{"compound": "TaNbWSi6", "space_group": "P2", "method": "LDA", "mean density of states in a window of roughly ±0.2 eV centred on EF [states/eV per atom]": 0.297}
{"compound": "Hf4ZrN5", "space_group": "I4/mmm", "system": "ε_biax = -2% in the (001) plane", "method": "LDA", "mean density of states in a window of roughly ±0.2 eV centred on EF [states/eV per atom]": 0.285, "average in-plane normal stress (+ tensile, − compressive) [GPa]": -17.14}
{"compound": "Ru3Ag", "space_group": "Cmmm", "method": "PBE", "mean density of states in a window of roughly ±0.2 eV centred on EF [states/eV per atom]": 1.353, "mean Fermi speed [10⁵ m/s]": 3.516}
{"compound": "CoNiSi2", "space_group": "Pmn21", "system": "ε_biax = -1% in the (100) plane", "method": "LDA", "mean density of states in a window of roughly ±0.2 eV centred on EF [states/eV per atom]": 0.347}
{"compound": "Fe2CoNi", "space_group": "P-6m2", "method": "MEAM (force field)", "c44 [GPa]": 59.40, "Poisson's ratio (Hill)": 0.338, "polycrystalline P-wave velocity [km s⁻¹]": 5.873, "aggregate shear-wave velocity VS [km s⁻¹]": 2.902, "θD^el [K]": 430.6}
{"compound": "RuAl2Co", "space_group": "Fm-3m", "system": "at 10 gigapascals", "method": "PBEsol", "mean density of states in a window of roughly ±0.2 eV centred on EF [states/eV per atom]": 0.474, "mean Fermi speed [10⁵ m/s]": 4.976}
{"compound": "yttrium dialuminide (YAl2)", "space_group": "Fd-3m", "system": "ε_biax = +0.5% in the (001) plane", "method": "PBE", "mean density of states in a window of roughly ±0.2 eV centred on EF [states/eV per atom]": 0.592, "strain energy [meV/atom]": 0.576, "average in-plane normal stress (+ tensile, − compressive) [GPa]": 0.945}
{"compound": "GeSi3O8", "space_group": "Pmmm", "method": "CHGNet 0.3.0+D3(BJ) (machine-learned potential)", "V/N [Å³/atom]": 8.3}
{"compound": "Mg2CdZnTe4", "space_group": "Cm", "method": "PBE", "mass per unit volume [g/cm^3]": 4.545, "mean nearest-neighbor separation [angstrom]": 2.755, "unit-cell edge length a [angstrom]": 16.90, "b lattice parameter [angstrom]": 4.554, "cell parameter along the c axis [angstrom]": 7.904, "cell angle beta (conventional cell) [degrees]": 117.8}
{"compound": "21R-carborundum", "space_group": "R3m", "system": "ε_biax = +0.5% in the (11-20) plane", "experiment": "unstrained SiC (alpha, wurtzite, P63mc): electron mass = 0.6 m_e (300 K)", "method": "GFN1-xTB (tight binding)", "remark": "doubtful", "effective mass of electrons [mₑ]": 0.59}
{"compound": "CoPtCu6", "space_group": "P-6m2", "system": "+1.5% biaxial strain in the (0001) plane", "method": "PBE", "mean density of states in a window of roughly ±0.2 eV centred on EF [states/eV per atom]": 0.818, "spin polarization near the Fermi level [%]": -63.01, "max. atomic spin moment ms [μB]": 1.592, "strain energy [meV/atom]": 4.643, "average in-plane normal stress (+ tensile, − compressive) [GPa]": 4.058}
{"compound": "Ru8GeSi7", "space_group": "R3", "method": "SevenNet-l3i5 (machine-learned potential)", "c44 [GPa]": 48.61, "Poisson's ratio (Hill)": 0.311, "polycrystalline P-wave velocity [km s⁻¹]": 4.898, "aggregate shear-wave velocity VS [km s⁻¹]": 2.563, "θD^el [K]": 358.1}
{"compound": "K3Ca3CoSb4", "space_group": "P63mc", "method": "PBE", "unit-cell edge length a [angstrom]": 10.53, "cell parameter along the c axis [angstrom]": 7.636}
{"compound": "LiAu2", "space_group": "P-3m1", "method": "PET-OMat-S (machine-learned potential)", "formation energy from the elements [eV/atom]": -0.35}
{"compound": "SnSiO4", "space_group": "Pnc2", "method": "GW (G0W0 from PBE)", "calculated min. direct gap [eV]": 4.406}
{"compound": "cubic calcium difluoride", "system": "ε_biax = -3% in the (001) plane, all other strains zero", "experiment": "unstrained CaF2 (Fm-3m): band gap = 12.0 eV (298 K)", "method": "GW (G0W0 from LDA)", "calculated VBM–CBM gap [eV]": 11.33}